We ran DFT (r2SCAN) on Ni substituting for Si at the (011) twin boundary in C54 TiSi2 (substituting for Si 1.1 Å from the boundary plane, one solute atom per 1.13 nm², with a the shortest axis and c the longest) (remark: not checked against measurements) and found that its segregation energy from a substitutional site in bulk TiSi2 (negative if bound) is -0.55 eV.

We ran rev-vdW-DF2//r2SCAN+rVV10 on EtOH adsorbed on amorphous Si3N4 with 4.3 NH2 and 4.3 NH per nm² (non-dissociative adsorption, θ = 0.86 nm⁻²) (remark: not checked against measurements; one small patch, and a learned potential made the glass; the surface is metastable, as it has a lower form) and found that its adsorption energy (negative if bound) is -0.78 eV.